Formula	System	Functional	Result
the reactant complex of the gas-phase ligand exchange MoO2(acac)2 + Al(CH3)2Cl → MoO2(acac)Cl + Al(acac)(CH3)2	singlet; acac: acetylacetonate	ωB97X-V	length of the Mo–O bond that is cleaved in the reaction 1.94 Å; Mo–O Mayer BO (bond cleaved in the reaction) 1.13; length of the Al–Cl bond that is cleaved in the reaction 2.19 Å; Al–Cl Mayer BO (bond cleaved in the reaction) 0.91; Mo–Cl distance (bond formed in the reaction) 4.26 Å; Mo-Cl Mayer bond order (bond formed by the reaction) 0.00
the second transition state in the aqueous cleavage of the Mo-O bond of MoO2(OH)-OMoO2OH (a cluster model of MoO3) by H3PO4	1 further explicit water, etchant at 1 mol/L, a path on which the metal first binds the new group; at this point: Mo-O breaks and H transfer	B3LYP-D4/C-PCM	molybdenum–oxygen separation along the bond to the leaving group 2.201 Å; imaginary-mode frequency νi (magnitude) 583 cm^-1
the gas-phase protolysis MoO2(acac)2 + CH3CH(CH3)OH → MoO2(CH3CH(CH3)O)(acac) + Hacac	Hacac: acetylacetone (enol), acac: acetylacetonate	ωB97X-D3(BJ)	internuclear separation of the reacting Mo–O bond in the first reactant 2.00 Å; Mayer bond order of the first reactant's reacting molybdenum–oxygen bond 0.95; q(Mo) (Hirshfeld, reactant 1) 0.93 e; H–O bond length (reacting bond, second reactant) 0.96 Å; Mayer bond order (MBO) of the reactive H–O bond in the second reactant 0.98